First-principles data

orthorhombic ReW₂ (space group Fmmm, no. 69), (001) surface, t_film = 6.6 Å
functional: DFT (PBEsol)
workfunction: 4.94 eV

B20 ruthenium monosilicide, (001) surface, t_film = 4.7 Å
functional: DFT (PBE)
workfunction: 4.60 eV

orthorhombic C₃Hf₂Ti (space group Immm, no. 71)
functional: SevenNet-0 (machine-learned potential)
Voigt–Reuss–Hill shear modulus: 148.6 GPa
Hill Young's modulus EH: 373.1 GPa
Hill-averaged Poisson ratio: 0.255
longitudinal sound velocity vl (polycrystalline): 6.630 km s⁻¹
transverse elastic wave velocity in the polycrystal: 3.800 km s⁻¹
Debye temperature (elastic): 551.2 K

cubic CoH₆Sr₂ (space group Fm3̄m, no. 225)
functional: DFT (PBE)
unit-cell parameter a: 7.432 Å

PbSnO2 (space group Pmm2)
functional: HSE03
computed widest band gap in the vicinity of the Fermi level: 0.720 eV
computed electronic gap between occupied and empty levels: 0.720 eV

monoclinic PdSeTe (space group C2/m, no. 12), (010) surface, t_film = 7.9 Å
functional: RPBE
workfunction: 4.74 eV

Pd2GeSi (space group Pmn21)
functional: r2SCAN meta-GGA
density of electronic states g(E) within roughly 0.4 eV on either side of the Fermi level: 0.273 states/eV per atom

trigonal MoS₃TaTe (space group P3m1, no. 156), V_Mo⁰ center, pure-element reservoirs, 24-atom supercell
functional: SevenNet-0 (machine-learned potential)
remark: doubtful: it includes the strain energy of another functional's geometry
E_form: 5.21 eV

Au2InGa2, (0001) film, about 13 Å thick (on the ordered crystal's own axes)
functional: DFT (PBEsol)
density of electronic states g(E) within roughly 0.2 eV on either side of the Fermi level: 0.354 states/eV per atom

monoclinic ordered Al₀.₅Ga₀.₅P₀.₅As₀.₅ (space group Cm, no. 8)
functional: DFT (PBEsol)
computed band gap: 1.18 eV

cubic Co₂FeTi (space group Fm3̄m, no. 225)
functional: DFT (PBEsol)
B0: 195 GPa

VCl3 (space group R-3), sheet, 2 layers
functional: PBE+D3(BJ)
density of electronic states g(E) within roughly 0.2 eV on either side of the Fermi level: 0.964 states/eV per atom
near-EF spin polarization: 100 %
maximum spin magnetic moment on a single atom: 1.851 Bohr magnetons